DFT results

compound, symmetry, case, theory, result
rhombohedral WTiCSi, R3m, -, MACE-MPA-0 (machine-learned potential), mean atomic volume 12.9 Å^3/atom
tetragonal Al3Co2Fe2Si, P4/mmm, "P4/mmm site ordering, fraction of unlike pairs = 8%", PBEsol, E_f -0.55 eV per atom
NbPdNO, P4/nmm, -, r2SCAN, mean density of states in a window of roughly ±0.2 eV centred on EF 0.485 states/eV per atom
UFe2Ge2, I4/mmm, -, PBEsol, mean atomic volume 15.0 Å^3/atom
tetragonal IrCs2Br5, P4/mmm, -, r2SCAN, E_f -1.30 eV per atom
orthorhombic FeWV6, Amm2, +1% isotropic strain within the (001) plane, PBEsol, mean atomic volume 12.9 Å^3/atom
orthorhombic BiLi9Sb2, Immm, +1.5% isotropic strain within the (001) plane, DD-r²SCANH, calculated smallest direct gap 1.584 eV
double perovskite InKCs2F6, -, -, r2SCAN, density ρ 4.461 g/cm3; average nearest-neighbor distance 2.372 Å; lattice parameter a 9.263 Å; mean In-site bond distance (CN = 6) 2.086 Å
trigonal Pd2Co9Fe, P3m1, -, r2SCAN, min. optical phonon freq. at Γ (imag. as negative) -37.63 cm⁻¹
triclinic CdAg2Br2I2, P1, -, LDA, mean atomic volume 31.0 Å^3/atom
triclinic Pd2Ni4Fe6Mn3, P-1, -, PET-OMat-S (machine-learned potential), bulk modulus B0 105 GPa
orthorhombic ZrSi3C4, Amm2, -, sX-LDA, calculated VBM–CBM gap 1.37 eV